First-principles data

With DFT (PBEsol), we obtain for Sc2Pt3Sn in P-3m1 (remark: without LO-TO splitting) a top zone-centre optical mode of 251 cm^-1.
With AM05, we obtain for Sc2HfZn6 in P6/mmm, no. 191 a D(E) averaged from about 0.4 eV below to about 0.4 eV above EF of 0.687 states/eV per atom.
With DFT (r2SCAN), we obtain for N_S (site 1 of 3) in PdNb2S6 in C2/m, no. 12 (1 in every 18 substituted) a D(E) averaged from about 0.4 eV below to about 0.4 eV above EF of 0.203 states/eV per atom.
With BEEF-vdW, we obtain for a (110) film of Fe2Ge (about 11 Å thick, with Ru for the outermost Fe) a D(E) averaged from about 0.2 eV below to about 0.2 eV above EF of 0.906 states/eV per atom, a spin polarization ratio near the Fermi energy of -13.23 % and a maximum site-projected spin moment of 2.173 μ_B.